Simulation summary

[DFT-r2SCAN] substitutional Cu on the Al site at the Σ5 (310)[001] symmetric tilt grain boundary in L1₂-ordered Al3Sc, replacing aluminum 1.9 Å from the grain-boundary plane, one solute atom for every 1.06 nm² (remark: not checked against measurements): segregation energy from substitutional solution in the Al3Sc bulk (negative when the solute is bound) = -0.32 eV
[harmonic transition-state theory on rev-vdW-DF2] the reaction SiF3N(CH3)2* → SiF2N(CH3)2* + F* on Si-terminated Mo3Si(110) (remark: this method missed its lab check on barriers; the barrier may be too low, as DFT didn't follow the whole path; DFT didn't follow the whole path): log10 of the forward rate constant in s⁻¹ at 200 °C = 6.2, log10 of the forward rate constant in s⁻¹ at 300 °C = 7.0, log10 of the forward rate constant in s⁻¹ at 400 °C = 7.6, log₁₀(k_−1/s⁻¹), reverse step, per site with θ = 1 for each reacting adsorbate, T = 300 °C = 1.3, base-10 logarithm of the reactive sticking coefficient at 300 °C = -5.5
[HSE06-D3(BJ)//r²SCAN+rVV10] amorphous SiO2 film surface with an areal OH density of 4.1/nm², reaction MoOF4 → MoOF3* + F* at a full inhibitor layer of (dimethylamino)trimethylsilane (bound by SiMe3(NMe2) + H* → SiC3H9* + C2H7N; 2.8 per nm²), less one molecule per cell,, 1.45 nm² surface unit cell (remark: not checked against measurements; one patch of a glass that a learned potential made; the slab has a lower form): reaction energy from the separated reactants to the adsorbed products = -0.74 eV
[r²SCAN+rVV10] Si(111) with a full layer of F, one on each top Si atom, etch step (*Si)3SiF + FNO(g) → (*Si)2SiF2 + *Si(NO) (FNO breaking the Si-Si back bond), surface unit cell of 1.15 nm² (remark: not checked against measurements): ΔE_ads before reaction (negative if bound) = -0.37 eV
[r²SCAN ΔSCF on HSE06 geometries] 4H-SiC(11-20) surface covered with nitrided SiO2, O atom (bonded to 2 Si at 1.62 to 1.63 Å with an angle of 130°; 0.6 Å into the amorphous SiO2 from the interface) in a stack (remark: atoms' shifts narrowly missed their lab check; one small model of the interface): O 1s binding energy shift relative to the average inside the amorphous SiO2 = -0.55 eV
[DFT-r2SCAN] 180° domain wall parallel to (11-20) in AlN (wurtzite, P6_3mc), armchair domain wall between opposite polarities, +3% biaxial strain transverse to the polar axis (remark: not checked against measurements): domain wall formation energy per unit area = 243.5 mJ/m², domain-wall migration barrier per unit area = 224.0 mJ/m², ΔP (across the wall) = 241.9 μC/cm2
[DFT-r2SCAN] tantalum nitride (TaN) (P-6m2), (0001) facet, isostructural with WC, relaxed (1×1) slab 17.3 Å thick, cleaved at a 1.44 Å layer spacing to give one Ta face and one N face, for N lying 1.47 Å deeper than the outermost atom of the Ta face (remark: r2SCAN probably overstates the clean faces' magnetism): z − z_bulk (z along the outward surface normal) = -0.03 Å, magnitude of the lateral shift from the unrelaxed bulk position = 0.00 Å, QTAIM atomic charge = -1.61 e, nearest N–Ta separation = 2.206 Å
[r²SCAN ΔSCF on r²SCAN+rVV10 geometries] pristine (001) facet of C54-type TiSi2, C atom (bonded to 3 H and Al, and to Ti of the surface; one of 2 alike) of intact adsorbed AlMe2(OiPr), adsorption density 0.64 nm⁻² (remark: not checked against measurements; the thin slab distorts; the surface is metastable, as it has a lower form; a bond of the surface opens): shift in carbon 1s binding energy from that of C bonded to 3 H and Al in vapor-phase dimethylaluminum isopropoxide (DMAI), once the pre-adsorption surface work function is added = -1.70 eV, initial-state part of the C 1s shift (relative to C bonded to 3 H and Al in gaseous AlMe2(OiPr), after adding the adsorbate-free surface's work function) = 0.89 eV, final-state (screening) part of the C 1s shift (relative to C bonded to 3 H and Al in gaseous AlMe2(OiPr), after adding the adsorbate-free surface's work function) = -2.59 eV
[HSE06 ΔSCF on r²SCAN geometries] amorphous indium zinc oxide with an atomic In:Zn ratio of 1:5, O atom (neighbours Zn at 1.97 Å (which has 4 O), Zn at 2.03 Å (5 O), In at 2.21 Å (6 O), In at 2.22 Å (6 O); 3.74 Å from the defect) at an O vacancy (charge +2; the missing O was bonded to 3 In; nearest metals In at 2.1 Å, In at 2.3 Å, In at 2.9 Å, Zn at 2.9 Å and Zn at 3.1 Å) (remark: not checked against measurements; a learned potential made the glass; includes a lasting rearrangement of the glass; without the cell's charged background, about 0.2 eV higher per unit of positive charge): O 1s binding energy relative to the average for oxygen in the defect-free film = -0.68 eV
[HSE06-D3(BJ)//r²SCAN+rVV10] H-covered Si(001)-(2×1) whose reaction site has one P atom directly underneath, reaction SiCl2(g) + H* → SiHCl2* (insertion in a surface bond) at a surface Si atom, surface cell area 2.36 nm² (remark: not checked against measurements; its electronic state is in doubt; other bonds change too): E(product) − E(separated reactants) = -2.13 eV
[rev-vdW-DF2] a single Ru adatom on graphene (remark: the same calculation in r2SCAN+rVV10 missed its lab check on barriers): lowest hopping diffusion barrier = 0.620 eV
[r²SCAN-D4//ωB97X-D3(BJ)] loss of Cl⁻ from WFCl3 on gas-phase electron attachment to leave neutral WFCl2 (remark: not checked against measurements): thermochemical onset at 0 K = 0.39 eV
[rev-vdW-DF2//r²SCAN+rVV10] amorphous MoO3 slab with a surface OH density of 4.1 per nm², modeling the native oxide on molybdenum, reaction O-H* + MoCl5 → O-MoCl4* + HCl at a full inhibitor layer of ethanol (bound by EtOH + OH* → C2H5O* + H2O; 3.4 per nm²), 1.46 nm² surface unit cell (remark: not checked against measurements; from a constrained structure, not a true saddle; one patch of a glass that a learned potential made; the products lie above the transition state): transition-state level, with the zero of energy at the separated reactants = -0.36 eV, ΔETS, inhibited minus uninhibited surface, each at its best site = -0.14 eV
[r²SCAN+rVV10] clean Si0.5Ge0.5(001)-2×1, band of the bend of SiH bonded to two Ge and Si (2 modes per cell) at the reacting site after the step SiH2Cl2(g) → SiHCl2* + H* (at the two atoms of one dimer (bare Si and bare Si)), 2.5 nm² supercell (remark: the product may have lower forms): intensity-weighted band center in the harmonic approximation = 611 cm^-1, harmonic frequency with H replaced by D = 461 cm^-1
[HSE06 on r²SCAN geometries] low-density a-InGaZnO4 model with ρ = 4.75 g·cm⁻³, Zn atom (bonded to 4 O; 3.02 Å from the defect) at an O vacancy holding two H (charge 0; as two H on metals; the missing O was bonded to 2 In and 1 Ga; nearest metals Ga at 1.7 Å, In at 2.0 Å, In at 2.4 Å, Ga at 3.3 Å and Zn at 3.8 Å) (remark: such values missed their lab check; a learned potential made the glass): ⁶⁷Zn NMR quadrupolar coupling parameter C_Q = 31.6 MHz
[harmonic transition-state theory on RPBE//rev-vdW-DF2] the reaction CH3NC(CH3)NCH* → CH3NC(CH3)NC* + H* on Al/Ni-terminated NiAl(110): log10 of the forward rate constant in s⁻¹ at 200 °C = 3.5, log10 of the forward rate constant in s⁻¹ at 300 °C = 5.3, log10 of the forward rate constant in s⁻¹ at 400 °C = 6.5, log₁₀(k_−1/s⁻¹), reverse step, per site with θ = 1 for each reacting adsorbate, T = 300 °C = 4.2
[DFT-r2SCAN] oxygen vacancy with 2 incorporated hydrogen atoms near the interface of amorphous Al2O3 on amorphous InGa3Zn2O8, 0.8 Å deep in a-InGa3Zn2O8, measured from interface 2 (remark: one site in one model; the passivant doesn't stay bonded at the defect; this method missed its lab check): d(O-H), q = +4 = 0.986 Å, harmonic O-H stretching-mode wavenumber (q = +4) = 3324 cm^-1, anharmonic oxygen-hydrogen stretching wavenumber, charge +4 = 3019 cm^-1, harmonic ω(O-D) at charge state +4 = 2420 cm^-1, anharmonic O-D stretch wavenumber at charge state +4 = 2261 cm^-1
[DD-RSH-CAM] AsIn4P3 (P-43m), chlorine dopant on a phosphorus site, ordered alloy: transition level ε(2+/0) measured from the VBM = 1.06 eV, transition level ε(2+/0) measured down from the CBM = 0.12 eV
[ωB97M-V//ωB97X-D3(BJ)] the gas-phase silylation NbF5 + SiH4 → Nb(SiH3)F4 + HF: Eckart transmission coefficient for the highest-energy transition state at 100 °C = 1.2, Eckart transmission coefficient for the highest-energy transition state at 200 °C = 1.1, Eckart transmission coefficient for the highest-energy transition state at 300 °C = 1.1, Eckart transmission coefficient for the highest-energy transition state at 400 °C = 1.1
[LC-ωPBE-D3(BJ)/SMD//B3LYP-D4] water attack on Si(SiH3)2F-H (a cluster analogue of silicon) with Si–H bond rupture in aqueous media, pure water, 3 explicit water molecules added, via the associative pathway (remark: this method missed its lab check; the change with temperature is unreliable): base-10 logarithm of the per-bond Eyring rate (s⁻¹) in neat water at 80 °C = 0.7, base-10 logarithm of the per-bond Eyring rate (s⁻¹) in neat water at 160 °C = 1.5
[r²SCAN-D4//ωB97X-D3(BJ)] Br⁻ formation from gaseous GeBr2I by electron-induced ion-pair dissociation, leaving GeBrI⁺ (remark: not checked against measurements): thermochemical onset at 0 K = 7.59 eV
[r²SCAN-D4//ωB97X-D3(BJ)] gaseous SOF4, name: thionyl tetrafluoride (remark: not checked against measurements): vertical ionization potential = 12.86 eV, IP_ad = 11.93 eV, VDE of the anion = 4.36 eV
[B2GP-PLYP-D3(BJ)//ωB97X-D3(BJ)] the gas-phase dissociative electron attachment e⁻ + Ga(NCO)2 → Ga(NCO) + NCO⁻ (remark: not checked against measurements): thermochemical onset at 0 K = -1.42 eV
[ωB97M-V//ωB97X-D3(BJ)] the gas-phase dissociative electron attachment e⁻ + SiCl2(NH2) → SiCl(NH2) + Cl⁻ (remark: not checked against measurements): thermochemical onset at 0 K = -1.00 eV
[DFT-r2SCAN] S diffusion in bulk fcc Rh (remark: this method missed its lab check): migration energy of the S–vacancy pair on Rh sites = 1.05 eV, migration barrier of the S interstitial or interstitialcy = 1.87 eV
[r²SCAN on r²SCAN+rVV10 geometries] am-Al2O3 with a surface OH concentration of 7.2 per nm², intact adsorbed H2O, adsorption density 0.90 nm⁻² (remark: one small patch, and a learned potential made the glass; the surface is metastable, as it has a lower form): change in vacuum level on adsorption (after minus before) = -0.51 eV
[PBE0-D3(BJ)/SMD//B3LYP-D4] Ge–Si bond cleavage in Ge(OH)3-SiH3 (a cluster model of SiGe) by F⁻ in aqueous solution, explicit solvation by 3 further H2O, 1 mol dm⁻³ etchant, by an associative mechanism (remark: this method missed its lab check; ωB97M-V's barriers for Ge and SiGe are far above those from measured etch rates): Gibbs energy of activation at 25 °C taken as the largest increase from the reactants or any preceding minimum = 138.1 kJ mol⁻¹, common logarithm of the transition-state theory (TST) rate per bond per second in 1 molar etchant at 25 °C = -11.4
[DFT-r2SCAN] AuCu3 (Pm-3m), complex stacking fault (combined antiphase boundary and intrinsic stacking fault) on (111), 1/6[11-2] translation across the fault plane (remark: this method missed its lab check): planar fault energy = 157 mJ/m²
[scalar-relativistic r²SCAN] isolated Re⁰–Bi⁰ atom pair, lowest state found, positive when the dipole vector (− to +) points toward Bi: dipole moment with the atoms 1 Å apart = 1.62 D, dipole moment with the atoms 1.1 Å apart = 0.87 D, dipole moment with the atoms 1.2 Å apart = 0.54 D, dipole moment with the atoms 1.3 Å apart = 0.61 D, dipole moment with the atoms 1.4 Å apart = 0.94 D, dipole moment with the atoms 1.5 Å apart = 0.81 D
[r²SCAN+rVV10] Si32C16O48H32 supercell representing OSG (SiCOH) with one CH2 bridge per three oxygen bridges, reaction Si-C + H2 → Si-H + H-C of one molecule with one Si-C bond, at one 1.87 Å bond picked for a low product, with the attacked Si bonded to 2 O and 2 C, and the leaving C to 2 H and 2 Si at angles of 107°, 111° and 116° to the bond, at the transition state (remark: the glass is a bond-switching model; other bonds change too): magnitude of the imaginary frequency with all other glass atoms fixed = 1100 cm^-1, r(Si_attacked–C_leaving) = 2.25 Å, distance from the molecule-derived attacking H to the attacked Si site = 1.69 Å, H–H separation between the attacking and transferring atoms of the molecule = 1.15 Å, separation between the departing carbon and the hydrogen being transferred = 1.33 Å
[r²SCAN with a full core hole] amorphous InGaZnO_x (In/Ga/Zn molar ratio 3/1/1), O atom (neighbours Zn at 1.93 Å (which has 4 O), Zn at 1.94 Å (4 O), Zn at 1.96 Å (4 O), In at 2.09 Å (5 O); 2.98 Å from the defect) at an O vacancy (charge +2; the missing O was bonded to 2 In and 2 Zn; nearest metals Zn at 2.2 Å, Zn at 2.7 Å, In at 2.9 Å, Ga at 3.1 Å and Ga at 3.1 Å), spectrum broadened by 1 eV, photon energies calibrated using the experimental ZnO peak (remark: not checked against measurements; a learned potential made the glass): σ_peak (O K-edge absorption, 1st of 3 peaks) = 0.70 Mb, O K-edge absorption cross section at the 2nd of 3 peaks = 1.20 Mb, O K-edge absorption cross section at the 3rd of 3 peaks = 0.54 Mb
[B2GP-PLYP-D3(BJ)//ωB97X-D3(BJ)] gas-phase dissociative electron attachment e⁻ + HfCp(NH2) → Hf(NH2) + Cp⁻ (remark: not checked against measurements): thermochemical onset at 0 K = 2.58 eV